formula & theory & d$_{min}$(Ir-Ir) [angstrom] \\
\hline
Σ5(310)[001] STGB in fcc Ir & r²SCAN & 2.50 \\